Simulation summary

Formula, Symmetry, System, Method, Distance between the Cu-Sn neighbours that the load stretches most (at 0% shear strain) [Å], Distance between the Cu-Sn neighbours that the load stretches most (at 1.4% shear strain) [Å], Distance between the Cu-Sn neighbours that the load stretches most (at 3.5% shear strain) [Å], Distance between the Cu-Sn neighbours that the load stretches most (at 7% shear strain) [Å], Distance between the Cu-Sn neighbours that the load stretches most (at 10.5% shear strain) [Å], Distance between the Cu-Sn neighbours that the load stretches most (at 14% shear strain) [Å]
monoclinic Sn5Cu6, No. 15, "η′-phase structure, axes b < c < a, β = 98°, in shear on (110) along [-110], other stresses relaxed", r2SCAN meta-GGA, 2.692, 2.710, 2.738, 2.792, 2.854, 2.929